ordered Hf1.5Zr0.5N (space group P-3m1)
functional: DFT-r2SCAN
ΔE_f: -1.36 eV/atom

NaAl2Br8 (sodium aluminum bromide) (space group C2/m)
functional: r²SCAN+rVV10
ΔE_f: -1.18 eV/atom

Ti6CrRh5 (space group Cmmm)
functional: DFT-r2SCAN
ΔE_f: -0.70 eV/atom

Au-Sn compound Au2Sn (space group Pnma)
functional: DFT-r2SCAN
ΔE_f: -0.07 eV/atom

NaCa5O6 (space group C2/m)
functional: DFT-r2SCAN
ΔE_f: -2.81 eV/atom

Fe-Ru-Ga compound FeRu3Ga2 (space group P4/mmm)
functional: DFT-r2SCAN
ΔE_f: -0.23 eV/atom

Pd2VSe4 (palladium vanadium selenide) (space group C2/m)
functional: DFT-r2SCAN
ΔE_f: -0.50 eV/atom

Ba3AlSn2O9 (barium aluminum tin oxide) (space group P-3m1)
functional: DFT-r2SCAN
ΔE_f: -2.54 eV/atom

Sc-Ni-In compound ScNiIn2 (space group I4/mmm)
functional: DFT-r2SCAN
ΔE_f: -0.41 eV/atom

ZnFeSnO4 (zinc iron tin oxide) (space group P4122)
functional: r²SCAN+U
ΔE_f: -1.75 eV/atom

Ta-V-Ru compound TaVRu (space group I4mm)
functional: DFT-r2SCAN
ΔE_f: -0.33 eV/atom

InCl2F (space group Immm)
functional: r²SCAN+rVV10
ΔE_f: -1.92 eV/atom

Ti-Cu-Au compound TiCu5Au6 (space group Immm)
functional: DFT-r2SCAN
ΔE_f: -0.12 eV/atom

Na3SmTm2O6 (space group C2/m)
functional: DFT-r2SCAN
ΔE_f: -3.06 eV/atom

Fe6OF11 (space group Cm)
functional: r²SCAN+U
ΔE_f: -2.44 eV/atom

Gd2GeB2O8 (space group Pbcn)
functional: DFT-r2SCAN
ΔE_f: -2.97 eV/atom